Computed values

NbAl3 in I4/mmm, D022 structure, under a constant hydrostatic pressure of 4 GPa, in tension along [100], other stresses relaxed, stress and strain counted from the hydrostatic state by r²SCAN => bond distance r_Nb–Al (bond with the largest elongation, ε_tensile = 0%) 2.848 angstrom, bond distance r_Nb–Al (bond with the largest elongation, ε_tensile = 1%) 2.860 angstrom, bond distance r_Nb–Al (bond with the largest elongation, ε_tensile = 2.5%) 2.878 angstrom, bond distance r_Nb–Al (bond with the largest elongation, ε_tensile = 5%) 2.911 angstrom, bond distance r_Nb–Al (bond with the largest elongation, ε_tensile = 7.5%) 2.946 angstrom, bond distance r_Nb–Al (bond with the largest elongation, ε_tensile = 10%) 2.982 angstrom
non-crystalline In–Ga–Zn oxide with [In]:[Ga]:[Zn] = 2:1:3, O atom (neighbours Zn at 1.90 Å (which has 2 O), Zn at 1.96 Å (4 O), Zn at 2.03 Å (5 O), Zn at 2.08 Å (4 O); 2.83 Å from the defect) at an O vacancy (charge 0; the missing O was bonded to 1 In and 2 Zn; nearest metals Zn at 1.2 Å, In at 1.8 Å, Zn at 2.5 Å, Zn at 3.3 Å and Zn at 3.3 Å) by r²SCAN (remark: such values missed their lab check; a learned potential made the glass) => ¹⁷O QCC (C_Q) 1.64 MHz, asymmetry η_Q of the quadrupole coupling tensor 0.41
bromine-doped 2H-MoTe₂ (P63/mmc) at a doping level of 4.1×10²⁰ atoms/cm³ (1.56% Te-site substitution), 3D bulk layered phase, charge-neutral ordered dopants, undoped r2SCAN+rVV10 cell, 3m dopant site, no spin-orbit by LAK on r2SCAN+rVV10 geometries (remark: not checked against measurements; another form is close in energy, and other methods may prefer it) => energy of the K conduction-band valley above the conduction-band minimum (undoped host) 0.171 eV, variation with doping of E_c,K − E_CBM 0.004 eV, K valley depth below the valence band maximum (undoped host) 0.025 eV, shift on doping of the K hole-valley depth below the valence band maximum -0.002 eV
transport of a substitutional Mo atom with an accompanying vacancy on the Al sublattice along the Σ3 (112)[11̄0] symmetric tilt grain boundary of CsCl-prototype IrAl by GGA-PBEsol (remark: not checked against measurements; not relaxed in its magnetic state) => [11̄0] migration barrier 3.00 eV
wurtzite AlN in P63mc, Ca on Al's site next to Li on Al's site, charge 0, spin 1/2, about C1 symmetry, nucleus: Li with 4 N at 1.87 to 2.04 Å, part of the defect, 2.04 Å from the atom with the most spin by PBEsol on HSE06 geometries => isotropic hyperfine constant a(⁷Li) -1.31 MHz, axial component b of the ⁷Li hyperfine tensor (A∥ = A_iso + 2b) -2.27 MHz, integrated spin magnetization in the atom's Voronoi volume 0.051 electrons
reactant complex of the gas-phase protolysis MoHCp(CO)3 + HCOOH → MoH(HCOO)(CO)3 + CpH, spin multiplicity 1 by PBE0-D3(BJ)//ωB97X-D3(BJ) (remark: not checked against measurements) => H − H(separated reactants) at 298 K -20.1 kJ mol⁻¹
the gas-phase dissociative ionization e⁻ + SnH3(hmds) → SnH2(hmds)⁺ + H + 2 e⁻, hmds: bis(trimethylsilyl)amido by PBE0-D3(BJ)//ωB97X-D3(BJ) (remark: not checked against measurements) => 0 K thermochemical limit for the reaction 9.45 eV
clean W(110), C atom (in C8H10O2Ru; bonded to O and Ru, and to 3 W of the surface; one of 2 alike) of the adsorbed product of the step Ru(dmbd)(CO)3 → Ru(dmbd)(CO)2* + CO* (dmbd = 2,3-dimethylbutadiene), coverage 0.88 × 10¹⁴ cm⁻² by RPBE ΔSCF on r2SCAN+rVV10 geometries (remark: its lab check passed, but had no case like this; the product may have lower forms) => C 1s core-level binding energy relative to E_F (calibrated against one experimental peak) 284.44 eV
Ni(CH₂CHCH₂)₂(ads) → Ni(CH₂CHCH₂)(CH₂CCH₂)(ads) + H(ads) on Ni-terminated δ-Ni₂Si(100) (axes b < a < c), Cl-precovered at 5.7 nm⁻², A = 1.05 nm² by RPBE//rev-vdW-DF2 (remark: the layer rearranges into a higher form than its reference, and a lower one may exist; DFT didn't follow the whole path; it binds differently on the clean surface) => coverage-induced shift of the transition-state energy from its clean-surface value, both relative to the gas phase 2.04 eV
amorphous In2O3, In atom (bonded to 5 O; 3.52 Å from the defect) at an O vacancy holding one H (charge +1; as H on metal; the missing O was bonded to 4 In; nearest metals In at 2.3 Å, In at 2.4 Å, In at 2.5 Å, In at 2.6 Å and In at 3.5 Å) by LAK on r2SCAN geometries (remark: such values missed their lab check, which had only other elements; a learned potential made the glass) => C_Q (e²qQ/h) of ¹¹⁵In 244 MHz
Sn-substituted ZrO₂ with the tetragonal P42/nmc structure and an Sn cation fraction of 6.25%, coherent with the (001) plane of the polar phase at 0% biaxial strain, in its own most stable orientation, one SQS supercell (Zr₃₀Sn₂O₆₄) by HSE06 on r2SCAN+rVV10 geometries (remark: the same calculation in r2SCAN+rVV10 missed its lab check) => energy referenced to the polar Pca21 film 30.1 meV per formula unit
HfZrO4 in Pc, F on O's site next to F on O's site, polar orthorhombic phase, Hf and Zr in alternate (001) planes, charge +1, spin 1/2, on the O site with 1 Hf and 2 Zr at a mean 2.11 Å and the O site with 2 Hf and 1 Zr at a mean 2.11 Å, about C1 symmetry, nucleus: Zr with 5 O at 2.13 to 2.22 Å and 2 F at 2.18 to 2.33 Å, with the most spin by HSE06 (remark: this charge is never the stable one) => integrated spin magnetization in the atom's Voronoi volume 0.535 electrons, s contribution to the site's PAW-sphere spin magnetisation 0.045 electrons, p-orbital spin population in the atom's PAW sphere 0.001 electrons, d-projected spin magnetization within the atom's PAW sphere 0.404 electrons, f-orbital spin population in the atom's PAW sphere 0.001 electrons
monoclinic HfO₂ in No. 14, Mg_Hf-Ti_Hf associate, μ_tot(q = 0) = 0 μB, μ_tot(q = -1) = 1 μB, q = 0 in a metastable atomic configuration by DD-r2SCAN (remark: may be a broken-symmetry spin state; one charge is never the lowest (negative U); such values missed their lab check) => vertical optical emission energy, conduction band to defect, charge 0 before capture 4.27 eV
ordered In₀.₁₂₅Al₀.₈₇₅N in No. 8, point defect Ba_In, chemically ordered alloy by DD-RSH-CAM (remark: this method missed its lab check on levels) => emission linewidth at 300 K for electron capture by the 0 charge state 0.60 eV
HfSiO4 in I41/amd, Sb on Hf's site, charge 0, spin 1/2, about D2d symmetry, nucleus: Sb with 8 O at 2.15 to 2.32 Å, part of the defect and with the most spin by DD-PBE0 on HSE06 geometries (remark: this charge is never the stable one; the isotropic part lacks core polarization) => isotropic HFCC a_iso of antimony-121 21534 MHz, anisotropic ¹²¹Sb hyperfine constant b (A∥ = a + 2b) 6.36 MHz
Si in No. 227, Al_i at the core of the undissociated screw dislocation, Burgers vector 1/2⟨110⟩, line along ⟨110⟩, core structure: glide set, reconstructed with a double period, one defect per 15.4 Å of line by HSE06 on r2SCAN geometries (remark: not checked against measurements) => equilibrium charge state q at the dislocation core for E_F = E_VBM + E_g/2 0.00 e, lowest-formation-energy charge state in the bulk crystal, E_F at midgap 1 e, charge transition level ε(+1/0) at the dislocation core, relative to the bulk VBM 0.45 eV, charge transition level ε(0/-1) at the dislocation core, relative to the bulk VBM 0.70 eV, charge transition level ε(+2/+1) in the bulk, relative to the VBM 0.22 eV